First-principles data

At the r2SCAN+rVV10 level, polar orthorhombic (Pca21) ZrO2 with In on 12.5% of the cation sites and Nb on 12.5% of the cation sites (stress-free, one quasi-random Zr24In4Nb4O64 cell, lowest unconstrained path found for polarization reversal in 32 formula units) shows a transition-state cell volume normalized per cation site of 34.10 Å^3 and a calculated energy band gap (at the transition state) of 3.68 eV.